Calculated properties

Q: What does DFT (PBEsol) give for SrVF₆ (strontium vanadium fluoride) (space group R3̄m)?
A: The largest spin moment on one atom is 0.815 μB.

Q: What does SCAN+rVV10 give for Cs₂VF₄ (cesium vanadium fluoride) (space group I4/mmm)?
A: The largest spin moment on one atom is 2.673 μB.